{"formula": "Cs2LiTiCl6", "sg": "P-3m1", "xc": "SevenNet-0 (machine-learned potential)", "formation energy [eV/atom]": -1.94}
{"formula": "tetragonal SrTlAlSe4", "sg": "P4/nbm", "xc": "SG4", "formation energy [eV/atom]": -0.95}
{"formula": "tetragonal Ti8PdAuZn2", "sg": "I4/mmm", "xc": "PET-OMAD-S (machine-learned potential)", "formation energy [eV/atom]": -0.29}
{"formula": "ZrNb2SiC4", "sg": "P3m1", "xc": "MACE-MPA-0 (machine-learned potential)", "formation energy [eV/atom]": -0.02}
{"formula": "monoclinic SbTeSe3", "sg": "P2_1/m", "xc": "OFR2", "remark": "doubtful: it includes the strain energy of another functional's geometry", "formation energy [eV/atom]": -0.05}
{"formula": "monoclinic Os3Pd4", "sg": "C2/m", "xc": "BEEF-vdW", "formation energy [eV/atom]": 0.21}
{"formula": "hexagonal Co4PdCu", "sg": "P-6", "xc": "LDA", "formation energy [eV/atom]": 0.11}
{"formula": "trigonal ScCuP2Se6", "sg": "P-31c", "xc": "MACE-MPA-0+D3(BJ) (machine-learned potential)", "formation energy [eV/atom]": -0.52}
{"formula": "orthorhombic Y8C2BiPb3", "sg": "Amm2", "xc": "r2SCAN+SOC", "formation energy [eV/atom]": -0.83}
{"formula": "C10H8Cl2CuI2N2", "sg": "P-1", "xc": "rVV10", "formation energy [eV/atom]": -0.15}
{"formula": "rhombohedral Zn2V3MnO8", "sg": "R-3m", "xc": "PBEsol", "formation energy [eV/atom]": -2.00}
{"formula": "Co9Se8", "sg": "Fm-3m", "xc": "r2SCAN", "remark": "doubtful: it includes the strain energy of another functional's geometry", "formation energy [eV/atom]": -0.21, "measured": "formation enthalpy = -617.6 kJ/mol (298.15 K, direct synthesis calorimetry)"}
{"formula": "Ca2GaTe4", "sg": "P21/m", "xc": "GAM", "remark": "doubtful: it includes the strain energy of another functional's geometry", "formation energy [eV/atom]": -0.64}
{"formula": "rhombohedral YInSTe", "sg": "R-3m", "xc": "r2SCAN+rVV10", "formation energy [eV/atom]": -1.43}
{"formula": "orthorhombic WAu3", "sg": "Pmmn", "xc": "HSE06", "formation energy [eV/atom]": 0.63}
{"formula": "monoclinic Ti2VSe6", "sg": "C2/m", "xc": "r2SCAN+rVV10", "remark": "doubtful: it includes the strain energy of another functional's geometry", "formation energy [eV/atom]": -1.13}